At the r2SCAN+rVV10 level, MnSnS₄ (space group P2/m) shows a formation energy of -0.6 eV atom⁻¹.
According to r2SCAN+rVV10, Sr₈P₅Se (space group I-4) has a phosphorus 3p occupation number per atom of 4.9, an EF-referenced center of mass of the occupied P 3p partial DOS of -0.82 eV, a selenium 4p occupation number per atom of 5.4 and an EF-referenced center of mass of the occupied Se 4p partial DOS of -2.51 eV.
At the r²SCAN level, Y2Mg7 (space group Cmcm) shows a formation energy of -0.1 eV atom⁻¹.
According to r²SCAN, Y2RhIrB2N2 (space group P-4m2) has a bulk elastic modulus of 212 GPa.
According to r²SCAN, Sr2Pd3Zn4Al (space group P-4m2) has a mass per unit volume of 6.56 g cm⁻³.
According to r²SCAN, Ca2Au3P (space group Pmm2) has a gold 5d occupation number per atom of 9.8, an EF-referenced center of mass of the occupied Au 5d partial DOS of -4.77 eV, a phosphorus 3p occupation number per atom of 4.4 and an EF-referenced center of mass of the occupied P 3p partial DOS of -3.31 eV.
At the r²SCAN level, Pt₂CuAl (space group P4/mmm) shows an average Bader volume per Pt atom of 19.8 Å³, an average Bader volume per Cu atom of 10.3 Å³ and an average Bader volume per Al atom of 5.1 Å³.
At the r2SCAN shifted to the HSE06 gap level, BaCa₂F₇ (space group C2/m) shows a photon energy at which the direct absorption coefficient reaches 10 μm⁻¹ of 1.48 eV and a theoretical maximum power conversion efficiency of a 0.5 μm thick solar cell from direct absorption of 29.6 %.